| Formula | Space group | System | Functional | Remark | Surface energy [J/m2] |
|---|---|---|---|---|---|
| RhPt3 | R-3m | (11-20) surface, 5.5 Å film | r2SCAN | - | 2.22 |
| monoclinic Mg2PdAu6 | C2/m | (010)-oriented surface, 7.9 Å film | LDA | doubtful: it includes the strain energy of another functional's geometry | 1.47 |
| MgLa2Co2 | Immm | (010) surface, 8.6 Å film | r2SCAN+rVV10 | - | 1.12 |
| BaAg2AlSe4 | I222 | (001) surface, 12.0 Å film | PET-MAD-S 1.6 (machine-learned potential) | doubtful | 0.38 |
| orthorhombic HfTi2O | Cmmm | (100)-oriented surface, 6.9 Å film | r2SCAN | - | 2.04 |
| monoclinic Pb4SnS3Se2 | Cm | (010)-oriented surface, 8.4 Å film | BEEF-vdW | doubtful: it includes the strain energy of another functional's geometry | 0.27 |
| monoclinic Ti5CrN6 | C2/m | (010)-oriented surface, 4.4 Å film | PBEsol | not the ground state | 3.06 |
| tetragonal KNaCdSnS4 | I-4 | (100)-oriented surface, 13.9 Å film | HSE06 | - | 0.29 |
| Ta5Nb4Pd | P4/mmm | (101) surface, 12.8 Å film | SevenNet-0 (machine-learned potential) | - | 2.55 |
| monoclinic Ca2Bi3 | C2/m | (110)-oriented surface, 12.0 Å film | PBEsol | - | 0.46 |
| rhombohedral RbWCl6 | R-3m | (11-20)-oriented surface, 9.5 Å film | PET-MAD-S 1.6 (machine-learned potential) | - | 0.05 |
| CaPd4Sn2 | I4/mcm | (101) surface, 11.6 Å film | optPBE-vdW | doubtful: it includes the strain energy of another functional's geometry | 1.12 |
| rhombohedral K4ZnSb2 | R-3m | (11-20)-oriented surface, 8.9 Å film | HSE06 | - | 0.27 |
| SrAuIn | Pnma | (100) surface, 11.5 Å film | MACE-MPA-0 (machine-learned potential) | - | 0.68 |
| hexagonal Sr2Cu3Al6 | P-62m | (10-10)-oriented surface, 20.1 Å film | r2SCAN+D3(BJ)-ATM | - | 1.06 |
| tetragonal Hf2Ni | I4/mcm | (101)-oriented surface, 10.0 Å film | r2SCAN | - | 2.04 |
| tetragonal Hf2Ge | I4/mcm | (100)-oriented surface, 13.1 Å film | r2SCAN | - | 2.58 |
| orthorhombic Cd4HgSeTe4 | Imm2 | (010)-oriented surface, 11.4 Å film | optB88-vdW | doubtful: it includes the strain energy of another functional's geometry | 0.37 |
| monoclinic ferrous niobate | C2/m | (010)-oriented surface, 7.5 Å film | PBEsol | - | 0.74 |
| rhombohedral Fe2CoNi2 | R-3m | (10-11)-oriented surface, 8.6 Å film | EAM (force field) | - | 1.93 |
| orthorhombic ordered W0.25Mo0.75C | Pmn2_1 | (100)-oriented surface, 7.2 Å film | PBEsol | - | 3.84 |
| tetragonal MoIr2Al | P4/mmm | (110)-oriented surface, 8.0 Å film | rev-vdW-DF2 | doubtful: it includes the strain energy of another functional's geometry | 3.06 |
| orthorhombic MgZrRh | Pnma | (100)-oriented surface, 11.1 Å film | PBEsol | - | 1.92 |
| tetragonal Rb2SrSnTe4 | I-42m | (001)-oriented surface, 11.9 Å film | HSE06 | - | 0.43 |
| hexagonal ordered ScTe0.5Se0.5 | P6_3/mmc | (11-20)-oriented surface, 3.9 Å film | r2SCAN | - | 0.59 |
| tetragonal BaCuAs | I4_1md | (100)-oriented surface, 6.6 Å film | rev-vdW-DF2 | doubtful: it includes the strain energy of another functional's geometry | 1.00 |
| rhombohedral Pb4SnS5 | R-3m | (11-20)-oriented surface, 6.2 Å film | HSE06 | doubtful: it includes the strain energy of another functional's geometry | 0.41 |
| tetragonal NbW | P4/nmm | (110)-oriented surface, 11.2 Å film | r2SCAN | - | 3.61 |
| tetragonal V5Se4 | I4/m | (101)-oriented surface, 6.2 Å film | HSE06 | doubtful: it includes the strain energy of another functional's geometry | 1.25 |
| tetragonal TiRh2Si | I4/mmm | (100)-oriented surface, 3.9 Å film | PBEsol | - | 2.30 |
| monoclinic Sc2Ni6Si | C2/m | (100)-oriented surface, 8.3 Å film | PBEsol | - | 2.16 |
| trigonal MgZn3SSe3 | P3m1 | (11-20)-oriented surface, 4.0 Å film | HSE06 | - | 0.29 |